| Compound | Space group | System | Method | Remark | Result |
|---|---|---|---|---|---|
| HfI4 adsorbed on fluorinated α-Al2O3(0001), with 15.3 bridging F per nm² | - | coverage 0.73 per nm², intact | r2SCAN+rVV10 | - | E_def,surf 0.00 eV; adsorbate preparation energy 0.00 eV; ΔE_int of the deformed adsorbate and slab -0.46 eV; nonlocal dispersion contribution to the adsorption energy -0.40 eV; ΔE_ZPE on adsorption 0.01 eV; harmonic wavenumber of the highest-frequency adsorbate mode 218 1/cm |
| NH/Pt(111) adsorption system | - | - | RPBE//rev-vdW-DF2 | the same calculation in rev-vdW-DF2 missed its lab check | formation energy (reference species: NH₃(g), H₂(g)) 0.77 eV |
| W | #229 | jump of one solute Zn atom into a neighboring W vacancy, hop length 2.74 Å, hop vector (0.5, 0.5, 0.5) in units of the lattice vectors a, b, c | RPBE | not checked against measurements | energy barrier E_b 0.32 eV |
| bare NiAl(110) | - | Br atom (bonded to Al and 2 Ni of the surface) of reacted HBr (split into Br (on Al and Ni) and H (on Ni)), coverage 1.08 per nm² | RPBE ΔSCF on r2SCAN+rVV10 geometries | its lab check passed, but had no case like this; other products may be lower | Br 3d5/2 BE (vs. E_F, one-point calibration to experiment) 69.30 eV |
| Br-passivated Si(001)-(2×1) | - | reaction H2(g) + Br* → H* + HBr(g) (exchange with a surface group; the two bonds swap partners) at a surface Si atom, 2.36 nm² surface cell | ωB97M-V//r2SCAN+rVV10 with a CCSD(T) cluster correction | not checked against measurements | adsorption energy prior to reaction, negative for binding -0.04 eV; reaction energy ΔE, separated reactants → separated products 0.75 eV; reaction energy from separated reactants to adsorbed products, before desorption 0.60 eV; ΔE_des of the gaseous product 0.16 eV |
| Hf₀.₅Zr₀.₅O₂, tetragonal, S.G. P42/nmc, 6.25% of cation sites occupied by Ge | - | film constrained in plane to the (001) net of the polar phase, biaxially strained by -1%, own lowest-energy orientation, alloy modeled by one Hf₁₅Zr₁₅Ge₂O₆₄ SQS | r2SCAN+rVV10 | - | effective coordination number of Ge 4.0; mean bond distance of Ge to its bonded neighbours 1.789 angstrom; effective coordination number of Hf 6.3; mean bond distance of Hf to its bonded neighbours 2.114 angstrom; effective coordination number of Zr 6.6; mean bond distance of Zr to its bonded neighbours 2.137 angstrom |
| gaseous SiOF(OH)⁺ | - | doublet, cation of: fluoro(hydroxo)oxosilicon | ωB97X-D3(BJ) | - | ZPE correction 0.546 eV; minimum harmonic frequency ω_min 263 1/cm; highest harmonic frequency 3826 1/cm |
| gas-phase reaction Ru(dmbd)(CO)3 → Ru(dmbd)(CO)2 + CO | - | dmbd: 2,3-dimethylbutadiene | a collision-limit estimate on CCSD(T)//PBE0-D3(BJ) | not checked against measurements | maximum possible log10 k∞ at 200 °C, k∞ in s⁻¹ 0.2; maximum possible log10 k∞ at 300 °C, k∞ in s⁻¹ 3.4; maximum possible log10 k∞ at 400 °C, k∞ in s⁻¹ 5.7 |
| wurtzite GaN doped with 16.7% In on the cation sites | - | film orientation (0001), +3% biaxial strain, single quasi-random Ga₄₀In₈N₄₈ supercell, mono-domain | LDA | the same calculation in r2SCAN+rVV10 missed its lab check | d33,f along the film normal 4.17 pm/V |
| the gas-phase protolysis Rh(acac)(cod) + CH3OH → Rh(CH3O)(cod) + Hacac | - | Hacac: acetylacetone (enol), acac: acetylacetonate, cod: 1,5-cyclooctadiene | collision-limit rate theory on PBE0-D3(BJ)//ωB97X-D3(BJ) | the same calculation in ωB97M-V missed its lab check on rates; no saddle was found, and the real rate may be far lower | log10 k_∞ at 100 °C (upper limit, k_∞ in cm³ molecule⁻¹ s⁻¹) -25.5; log10 k_∞ at 200 °C (upper limit, k_∞ in cm³ molecule⁻¹ s⁻¹) -21.7; log10 k_∞ at 300 °C (upper limit, k_∞ in cm³ molecule⁻¹ s⁻¹) -19.3; log10 k_∞ at 400 °C (upper limit, k_∞ in cm³ molecule⁻¹ s⁻¹) -17.6 |
| dissociative ionization of gaseous SiH₂(OH₂) by electron impact to give SiH₂ + H₂O⁺ + 2 e⁻ | - | - | PBE0-D3(BJ)//ωB97X-D3(BJ) | not checked against measurements | thermodynamic threshold energy at 0 K 13.05 eV |
| AlTi₂C | #194 | B interstitial migration | RPBE on rescaled r2SCAN geometries | not checked against measurements | migration energy E_m within the (001) plane excluding ZPE 0.98 eV; E_m in the (001) plane (incl. r2SCAN ZPE) 0.96 eV |
| O vacancy with added H near the amorphous SiO₂/amorphous InGaZnO₄ interface (model 2) | - | 0.4 Å into the a-SiO₂ from interface 1 | HISS | one site in one model; includes a wider rearrangement of the stack; the passivant doesn't stay bonded at the defect; an unsure charge correction; its depth differs with its charge; not checked against measurements | energy change on passivation, atoms exchanged with H₂ molecules, Fermi level at midgap of amorphous InGaZnO₄ (negative if exothermic) -2.69 eV |
| Al₃Nb | #139 | O trapped at a vacancy of Al, minimum-energy V_Al site, O neighbors: 4 Al + 1 Nb, incl. E_f(V_Al), μ_O from O₂(g), μ_Al from elemental Al | PBEsol on rescaled r2SCAN geometries | not checked against measurements | solution energy E_sol excluding zero-point energy 0.08 eV; ΔE_sol (with r2SCAN ZPE correction) 0.11 eV |
| F on O's site in amorphous In-Ga-Zn oxide (In:Ga:Zn = 4:2:3) | - | at an O site originally bonded to In at 2.07 Å, In at 2.10 Å, In at 2.17 Å, Fermi level at the conduction band minimum, against ½F2 and ½O2 | r2SCAN | a learned potential made the glass; not checked against measurements; one site in one model; the ion has left its site, so it's more like an interstitial near a neutral vacancy; in a larger cell the conduction band may take its electrons | formation energy in charge state -1 0.38 eV |
| Pd₅As | #12 | r²SCAN geometry, a < b < c setting | LAK + Boltzmann transport with a constant mean free path | the same calculation in r2SCAN missed its lab check | 1/(e·abs(mean R_H)) at 295 K 9.65 ×10²² cm⁻³; Hall-effect mobility at 295 K per nm of carrier mean free path 0.413 cm2/V·s |
| amorphous Si₃N₄, surface groups: 4.3 NH₂/nm² + 4.3 NH/nm² | - | H2 adsorbed on a full inhibitor layer of acetylacetone (enol) (bound by Hacac + NH2* → C5H7O2* + NH3; 3.4 per nm²), 1.16 nm² supercell | rev-vdW-DF2//r2SCAN+rVV10 | r2SCAN+rVV10 missed its lab check on layers' densities and losses; one patch of a glass that a learned potential made; the slab has a lower form | ΔE_ads for the molecularly adsorbed state (negative = stable) -0.08 eV |
| isolated neutral Li–Bi atom pair | - | lowest-energy electronic solution found, vs. two non-interacting atoms | scalar-relativistic CCSD(T) | not checked against measurements; lacks spin-orbit coupling, which matters here | interaction potential at an internuclear distance of 1.3 Å 13.54 eV; interaction potential at an internuclear distance of 1.4 Å 9.495 eV; interaction potential at an internuclear distance of 1.5 Å 6.731 eV; interaction potential at an internuclear distance of 1.6 Å 4.819 eV; interaction potential at an internuclear distance of 1.8 Å 1.976 eV; interaction potential at an internuclear distance of 2 Å 0.333 eV |
| Ti₅Si₃ | #193 | orientation-averaged, single crystal, diffuse surface scattering (p = 0) | PBEsol + a Boltzmann size-effect model | not checked against measurements; its bulk resistivity comes from a calculation that missed its lab check | resistivity at 295 K for a film thickness of 5 nm 70.9 uOhm cm; resistivity at 295 K for a film thickness of 10 nm 59.2 uOhm cm; resistivity at 295 K for a film thickness of 20 nm 53.6 uOhm cm; resistivity at 295 K for a film thickness of 50 nm 50.4 uOhm cm |
| pristine β-Ga₂O₃(010) | - | C atom (in C5HF6O2; bonded to O and 2 C) of reacted hexafluoroacetylacetone (enol) (split into C5HF6O2 (on Ga and O) and H (on O)), θ = 0.73 nm⁻² | r2SCAN on r2SCAN+rVV10 geometries | the surface is metastable, as it has a lower form; other products may be lower; less sure, as electrons probably drifted into a level that the hole pulls down | Bader charge of C with the core hole (hole charge included) -0.09 e; increase in the adsorbate's Bader electron population with the core hole (an overestimate of the charge transfer) 0.34 |
| CH₃ adsorbed on Rh(111) with a precoverage of 9.9 CO nm⁻² | - | surface cell area 1.01 nm² | r2SCAN+rVV10//rev-vdW-DF2 | the same calculation in rev-vdW-DF2 missed its lab check on clean surfaces; the slab's lower magnetic state isn't used | adsorption energy E_ads (negative = bound) -1.64 eV; adsorption energy relative to that on the clean surface (positive = destabilized) 0.49 eV |
| gas-phase dissociation AlMe2(OPh)⁻ → AlMe2 + OPh⁻ | - | - | ωB97M-V//ωB97X-D3(BJ) | not checked against measurements | dissociation energy at 0 K 2.36 eV |
| oxidative addition reaction MoBr₄ + SiH₄ → MoH(SiH₃)Br₄ in the gas phase | - | - | CCSD(T)//ωB97X-D3(BJ) | the same calculation in ωB97M-V missed its lab check on transition metals' reaction enthalpies; a species has a lower, rearranged form | enthalpy change from reactants to products at 298 K 102.7 kJ mol⁻¹ |
| reaction NbH3Cp2* → NbH3(Cp)* + (Cp)* on Si-terminated NbSi2(10-12) | - | - | harmonic transition-state theory on RPBE//rev-vdW-DF2 | the surface itself rearranges | log10 of the site-normalized backward rate constant in s⁻¹ at unit coverages, 300 °C -2.7 |